Formula & Symmetry & System & Functional & Remark & Result \\
\hline
tetragonal Hf1 N5 Sc4 & I4/mmm, tetragonal & - & r2SCAN meta-GGA & - & volume 11 Å³/atom \\
rhombohedral Mg1 N1 Zr2(10-14) slab & R-3m, rhombohedral & - & r2SCAN meta-GGA & - & workfunction 3.7 eV \\
rhombohedral B1 Ni1 O3 & R-3, rhombohedral & - & r2SCAN+U & - & net spin moment 0.2 μ_B/atom \\
orthorhombic O6 Sr1 Ta2(010) slab & Pbcn, orthorhombic & against: SiC & band alignment (HSE06, as a correction to r2SCAN) & about 0.6 eV less on a face of like energy & valence-band discontinuity ΔEv seen by holes from cubic SiC (HSE06 hybrid functional) 2.02 eV \\
trigonal Ga4 I4 Mg1 Sn1 Te4 & P3m1, trigonal & - & HSE06 with spin-orbit coupling & - & HSE06+SOC band gap 1.38 eV \\
tetragonal Ga5 Hf1 Zn1 & P4/mmm, tetragonal & - & r2SCAN meta-GGA & - & D_calc 8.07 g/cm³; energy above the convex hull of competing phases 145 meV atom⁻¹; cohesive energy (E_coh) 3.24 eV atom⁻¹; D(EF) 0.31 per eV per atom \\
rhombohedral Co12 Cr2 La2 Si3 & R-3m, rhombohedral & - & r2SCAN meta-GGA & - & largest atomic magnetic moment 1.60 μ_B; magnetization 0.76 T; spin polarization ratio at the Fermi energy (absolute value) 42 % \\
monoclinic Ba1 O6 Sr2 & C2/m, monoclinic & - & r2SCAN meta-GGA & - & incompressibility 79 GPa \\